First-principles data

* O_i in a-In-Ga-Zn-O (In:Ga:Zn = 1:2:1), at a site where it rests at charge 0 as a peroxide ion, with O bonded to In at 2.11 Å, In at 2.21 Å, and O bonded to Zn at 2.03 Å, Zn at 2.21 Å, In at 2.25 Å: HISS (remark: a learned potential made the glass; not checked against measurements, and a related check on crystals missed; a single hole may be bound too weakly; one site in one model) (0/-) charge transition level below the CBM 0.29 eV, (-/2-) charge transition level below the CBM 1.96 eV, (0/-) charge transition level above the VBM 3.45 eV, (-/2-) charge transition level above the VBM 1.78 eV
* the reaction Ni(CH2CHCH2)* → Ni(CH2CHCH)* + H* on Ni(111): r²SCAN+rVV10//rev-vdW-DF2 (remark: this method puts whole depositions too far uphill) energy change of the surface reaction, each species adsorbed on its own -0.18 eV